Calculated properties

LaNi<sub>2</sub>As<sub>2</sub> (P-3m1, #164) was studied in PBEsol, where its density of states within about 0.2 eV of the Fermi level equals 0.678 states/eV per atom, its Drude plasma energy (mean over directions) equals 4.095 eV, its Drude plasma energy (in the basal plane) equals 4.096 eV, its Drude plasma energy (along c) equals 4.093 eV, its resistivity times mean free path, ρλ (mean over directions) equals 13.54 10⁻¹⁶ Ω m² and its resistivity times mean free path, ρλ (in the basal plane) equals 13.11 10⁻¹⁶ Ω m².